DFT results

[DFT-r2SCAN] Ga4Zn3La2Mg (space group C222), Si at the Ga position (SiGa) (site 2 of 3), 1 in 12: energy of substitution = 0.35 eV
[DFT-HSE06] Mg3Ru3Ga2B (space group P31m), Si substituting for Ga, 1 in 6 (remark: doubtful: it includes the strain energy of another functional's geometry): energy of substitution = -0.43 eV
[DFT-PBEsol] L11 PtCu (space group R-3m), Bi substituting for Cu, 1 in 16: energy of substitution = 0.88 eV
[OFR2] AlHf4C2Se (space group P-6m2), Te at the Se position (TeSe), 1 in 4 (remark: doubtful: it includes the strain energy of another functional's geometry): energy of substitution = 1.88 eV
[MACE-MPA-0 (machine-learned potential)] Sc2Se (space group P63/mmc), Cl at the Se position (ClSe), 1 in 8: energy of substitution = 0.22 eV
[DFT-r2SCAN] ZnSc3N2 (space group P63/mmc), Mg at the Zn position (MgZn), 1 in 8: energy of substitution = 0.46 eV
[DFT-r2SCAN] Ba2Pt3PdGa4 (space group C222), Sn substituting for Ga (site 2 of 3), 1 in 12: energy of substitution = 0.13 eV
[DFT-r2SCAN] Ag2MnSnS4 (space group I-4), Sb substituting for Sn, 1 in 4: energy of substitution = 1.50 eV
[r2SCAN+SOC] Cu4CaSi3 (space group P4/mmm), Pb at the Si position (PbSi) (5-fold site), 1 in 12 (remark: doubtful: it includes the strain energy of another functional's geometry): energy of substitution = 0.80 eV
[DFT-r2SCAN] Ti2In (space group Cmcm), Mg substituting for In, 1 in 12: energy of substitution = 1.14 eV
[SevenNet-l3i5+D3(BJ) (machine-learned potential)] Hg3CdTe4 (space group R3m), In at the Hg position (InHg) (site 2 of 3), 1 in 12: energy of substitution = -0.28 eV
[DFT-HSE06] CsRbTe3 (space group Cc), Se substituting for Te (5-fold site), 1 in 18 (remark: doubtful: it includes the strain energy of another functional's geometry): energy of substitution = 0.09 eV
[DFT-HSE06] ZnKAs (space group P-6m2), S at the As position (SAs), 1 in 12 (remark: doubtful: it includes the strain energy of another functional's geometry): energy of substitution = 0.24 eV
[r2SCAN+SOC] B2 IrAl (space group Pm-3m), Pd substituting for Ir, 1 in 16: energy of substitution = 0.63 eV
[DFT-r2SCAN] AuYO (space group P4/nmm), Zr at the Y position (ZrY), 1 in 8: energy of substitution = 0.71 eV
[DFT (LDA)] AlFe4VSi2 (space group R-3m), Mo at the vanadium position (Mo_V), 1 in 4 (remark: doubtful: it includes the strain energy of another functional's geometry): energy of substitution = 1.72 eV